| formula | space group | case | functional | result | lab value |
|---|---|---|---|---|---|
| MgO2Zn | P3m1 | - | PBEsol | lowest ω_opt(Γ) (< 0 if imaginary) 130.5 cm-1 | - |
| TiS2 | P-3m1 | +1.2% biaxial strain in the (0001) plane | LDA | lowest ω_opt(Γ) (< 0 if imaginary) 184.4 cm-1 | - |
| NbO8Sc2Ta | P2 | - | SevenNet-0 (machine-learned potential) | lowest ω_opt(Γ) (< 0 if imaginary) 107.8 cm-1 | - |
| NbAlN | P31m | - | MACE-MPA-0 (machine-learned potential) | lowest ω_opt(Γ) (< 0 if imaginary) 147.7 cm-1 | - |
| wurtzite OZn | P63mc | -1.6% biaxial strain in the (0001) plane | Tersoff (force field) | lowest ω_opt(Γ) (< 0 if imaginary) -35.89 cm-1 | - |
| L12 Au3Cu | - | +0.5% biaxial strain in the (001) plane | PBE | lowest ω_opt(Γ) (< 0 if imaginary) 76.29 cm-1 | - |
| Pb2AlSbO6 | P4/mmm | - | PBEsol | lowest ω_opt(Γ) (< 0 if imaginary) 29.12 cm-1 | - |
| Al2AsSb | R3m | +1.6% biaxial strain in the (10-10) plane | PBEsol | lowest ω_opt(Γ) (< 0 if imaginary) 57.99 cm-1 | - |
| KO2Sc | R-3m | +3% uniaxial strain along [1-100], other dimensions held | PBEsol | lowest ω_opt(Γ) (< 0 if imaginary) 117.9 cm-1 | - |
| GeSi2 | Imm2 | +0.8% biaxial strain in the (001) plane | GFN1-xTB (tight binding) | lowest ω_opt(Γ) (< 0 if imaginary) 87.43 cm-1 | - |
| GeI3Tl | Cmcm | - | PET-MAD-S 1.6 (machine-learned potential) | lowest ω_opt(Γ) (< 0 if imaginary) -44.97 cm-1 | - |
| CuAu-ordered AlGaN2 | - | +2% biaxial strain in the (001) plane | r²SCAN+D3(BJ) | lowest ω_opt(Γ) (< 0 if imaginary) 269.3 cm-1 | - |
| GeSc2SeTe3 | Imm2 | - | PET-MAD-S 1.6 (machine-learned potential) | lowest ω_opt(Γ) (< 0 if imaginary) -102.9 cm-1 | - |
| Fe2Ni9Pt | Cmmm | - | PET-OMat-S (machine-learned potential) | lowest ω_opt(Γ) (< 0 if imaginary) 88.76 cm-1 | - |
| cubic O3SrTi | Pm-3m | at 8 GPa | PBEsol | lowest ω_opt(Γ) (< 0 if imaginary) 92.60 cm-1; ε∞ (isotropic average) 6.240; directionally averaged long-wavelength refractive index 2.498; signed birefringence (nε − nω) 0.000 | O3SrTi (Pm-3m) at ambient pressure: electronic permittivity 6.1 (refractive index squared), refractive index 2.417 (at 580 nm); O3SrTi (phase not stated) at ambient pressure: size of the birefringence 0.001 (single crystal, 99% 18O-substituted, ferroelectric, approximate low-temperature maximum, zero field, rotating analyzer) |
| As2Au2EuK | P-3m1 | - | PET-OMat-S (machine-learned potential) | lowest ω_opt(Γ) (< 0 if imaginary) 45.11 cm-1 | - |
| CuLi3 | Pm-3m | - | PBEsol | lowest ω_opt(Γ) (< 0 if imaginary) 193.1 cm-1 | - |
| As4In5P | Cm | - | GFN1-xTB (tight binding) | lowest ω_opt(Γ) (< 0 if imaginary) 21.68 cm-1 | - |
| Al4AsPSb2 | P-42m | - | PBE | lowest ω_opt(Γ) (< 0 if imaginary) 73.58 cm-1 | - |
| B4W | Immm | on the lattice of CrB4 | PET-OMat-S (machine-learned potential) | lowest ω_opt(Γ) (< 0 if imaginary) 453.3 cm-1 | - |
| CoLaPdSi2 | I-4m2 | - | PET-OMat-S (machine-learned potential) | lowest ω_opt(Γ) (< 0 if imaginary) 125.5 cm-1 | - |
| As6Ga5In | P3m1 | -2% uniaxial strain along [0001] | GFN1-xTB (tight binding) | lowest ω_opt(Γ) (< 0 if imaginary) 19.76 cm-1 | - |
| BrCsGeI2 | P4/mmm | - | MACE-MPA-0 (machine-learned potential) | lowest ω_opt(Γ) (< 0 if imaginary) -117.8 cm-1 | - |
| O6Pb2TiZr | I4/m | - | LDA+U | lowest ω_opt(Γ) (< 0 if imaginary) -58.95 cm-1 | - |
| MoW | Cmmm | +2% biaxial strain in the (100) plane, other dimensions held | PET-OMat-S (machine-learned potential) | lowest ω_opt(Γ) (< 0 if imaginary) 127.5 cm-1 | - |
| HgPdO2 | Pmna | - | SevenNet-0 (machine-learned potential) | lowest ω_opt(Γ) (< 0 if imaginary) -31.18 cm-1 | - |
| A15 V3Si | Pm-3n | -0.5% biaxial strain in the (111) plane | PBEsol | lowest ω_opt(Γ) (< 0 if imaginary) 105.4 cm-1 | - |
| BP | P-6m2 | -1% biaxial strain in the (0001) plane | rev-vdW-DF2 | lowest ω_opt(Γ) (< 0 if imaginary) 42.48 cm-1 | - |
| Si3Sn | P-4m2 | +0.8% biaxial strain in the (001) plane | GFN1-xTB (tight binding) | lowest ω_opt(Γ) (< 0 if imaginary) 74.71 cm-1 | - |
| Ga2P2Sr | P63/mmc | - | PBE | lowest ω_opt(Γ) (< 0 if imaginary) 49.98 cm-1 | - |
| YInAl2O6 | R32 | on the lattice of LaYAl2O6 | PBEsol | lowest ω_opt(Γ) (< 0 if imaginary) -110.0 cm-1; ε∞ (isotropic average) 4.555 | - |
| AgBiF4 | Cmmm | - | RPBE | lowest ω_opt(Γ) (< 0 if imaginary) -29.52 cm-1 | - |